DFT results

AlNSc2Zr (P4/mmm, no. 123) | r²SCAN | reflectance (λ = 450 nm) 53 % | reflectance (λ = 550 nm) 57 % | reflectance (λ = 633 nm) 53 % | reflectance (λ = 650 nm) 52 %